Compound & Symmetry & Functional & Remark & Enthalpy of mixing ΔH$_{mix}$ with respect to pure Fm$\bar{3}$m lithium and Fm$\bar{3}$m copper [meV atom⁻¹] \\
\hline
LiCu3 & Pm-3m & DFT-PBE & doubtful: it includes the strain energy of another functional's geometry & -12.15 \\
LiCu & P4/mmm & PET-OMAD-S (machine-learned potential) & doubtful: the cell and its end members may not have kept one structure & 33.70 \\